First-principles data

In experiments on SnTe (β, cubic, Fm-3m), the density is 6.445 g/cm³. When the tin telluride SnTe [P6_3/mmc] (initially NiAs-type) is calculated with DFT (r2SCAN), the lattice constant a is 4.399 Å, the lattice constant c is 7.869 Å, the density is 6.203 g/cm³, the mean distance to the nearest neighbour is 3.212 Å and the shortest distance from Sn to another atom is 3.212 Å.
When the indium sulfide In3S4 [Fd-3m] (+1% [001] uniaxial strain) is calculated with DFT (r2SCAN), the density of states within about 0.4 eV of the Fermi level is 0.330 states/eV per atom, the energy relative to the unstrained cell is 0.225 meV/atom and the uniaxial stress, positive in tension is 0.302 GPa.
We ran DFT (PBEsol) on FeCo2Sn [P4/mmm] (-0.8% biaxial strain in the (001) plane) and found that its lattice constant a is 4.026 Å, its lattice constant c is 3.165 Å, its density is 9.466 g/cm³, its mean distance to the nearest neighbour is 2.560 Å, its shortest distance from Fe to its first shell of neighbours is 2.560 Å and its longest distance from Fe to its first shell of neighbours is 3.165 Å.
We ran DFT (PBEsol) on the manganese iron rhodium germanide MnFeRhGe [F-43m] ((111) biaxial strain, ε = -2.4%) and found that its density of states within about 0.2 eV of the Fermi level is 0.610 states/eV per atom, its mean Fermi velocity is 1.806 10⁵ m/s, its spin polarisation near the Fermi level is 90.72 %, its largest spin moment on one atom is 2.936 μB, its magnetocrystalline anisotropy (positive for an easy axis) is -0.031 meV/atom and its magnetocrystalline anisotropy per volume (positive for an easy axis) is -0.419 MJ/m³.
When PtCuPTe2 [Cmc21] (-1% biaxial strain in the (100) plane) is calculated with DFT (r2SCAN), the volume is 21.4 Å³/atom.
When HgCu2GeSe3Te [Cm] is calculated with DFT (PBEsol), the density of states within about 0.2 eV of the Fermi level is 0.065 states/eV per atom.
We ran DFT (LDA) on Pt7Cu intermetallic [Fm-3m] (+1% [111] uniaxial strain) and found that its density of states within about 0.2 eV of the Fermi level is 1.228 states/eV per atom.
We ran DFT (r2SCAN) on IrCu11 intermetallic [P-62m] ((11-20) biaxial strain, ε = -1.5%) and found that its strain normal to the (11-20) plane is 1.677 %.